With r²SCAN, we obtain for SrGeF6 (Fm-3m, #225) (+2.4% biaxial strain parallel to (111)) a static dielectric constant ε0 of 4.3.